[DFT (LDA)] δ-Pd2Al3 (P-3m1), neutral Al vacancy (11-fold site), 30-atom cell: DOS near EF (about ±0.4 eV) = 0.298 states/eV per atom
[AM05] thorium disilicide (I41/amd), La_Th defect, 10% La: DOS near EF (about ±0.4 eV) = 0.668 states/eV per atom
[BLYP] Sr2PtAgAs2 (P-6m2), neutral Ag_As defect (next to 3 Ag), 24-atom cell (remark: doubtful: the average over energy may be far from the value at the Fermi level itself, and can even change the other way): DOS near EF (about ±0.4 eV) = 0.274 states/eV per atom
[DFT (LDA)] cubic tantalum monocarbide, Mn_Ta defect, 1 in 16: DOS near EF (about ±0.4 eV) = 0.376 states/eV per atom, DOS spin polarization near EF = 5.65 %, total magnetization of the cell = 1.69 μB, largest local magnetic moment (spin contribution) = 2.015 μB
[DFT-PBEsol] Ba2Ca2TiRuO8 (Amm2): DOS near EF (about ±0.4 eV) = 0.250 states/eV per atom, DOS spin polarization near EF = -75.78 %, largest local magnetic moment (spin contribution) = 1.346 μB
[DFT (LDA)] D0c Pt3Al, neutral V_Pt defect (site 1 of 2), 32-atom cell: DOS near EF (about ±0.4 eV) = 0.547 states/eV per atom
[WC] rubidium (Im-3m), neutral H_i defect, 32-atom cell: DOS near EF (about ±0.4 eV) = 0.629 states/eV per atom
[DFT-PBEsol] half-Heusler NiMnSb (F-43m): DOS near EF (about ±0.4 eV) = 0.294 states/eV per atom, DOS spin polarization near EF = 64.50 %, largest local magnetic moment (spin contribution) = 3.614 μB [experiment: ordered moment 3.85 μB (half-Heusler, for Mn, spin moment only, XMCD sum rules)]